Computed values

## intermetallic MnPt2 (C2/m)
SevenNet-0 (machine-learned potential) results
energy of formation: -0.3 eV per atom

## intermetallic CdCu8 (I4/mmm)
SevenNet-l3i5 (machine-learned potential) results
bulk modulus: 141 GPa